DFT results

| Compound | Case | Theory | Remark | Average inverse relaxation time for phonon-defect scattering at 2 THz (force-constant change ΔK only) [ns⁻¹] | Average inverse relaxation time for phonon-defect scattering at 3 THz (force-constant change ΔK only) [ns⁻¹] | Average inverse relaxation time for phonon-defect scattering at 4 THz (force-constant change ΔK only) [ns⁻¹] | Average inverse relaxation time for phonon-defect scattering at 6 THz (force-constant change ΔK only) [ns⁻¹] | Average inverse relaxation time for phonon-defect scattering at 8 THz (force-constant change ΔK only) [ns⁻¹] | Average inverse relaxation time for phonon-defect scattering at 12 THz (force-constant change ΔK only) [ns⁻¹] |
|---|---|---|---|---|---|---|---|---|---|
| zinc-blende SiC | Er incorporated on the Si sublattice (Er(Si)), charge -1, no free-carrier scattering, 1e20 defects/cm³ | r²SCAN + T-matrix and Boltzmann transport | this method missed its lab check on dopants that give free carriers; the defect's scattering is probably a little low | 0.34 | 2.1 | 9.5 | 190 | 160 | 41 |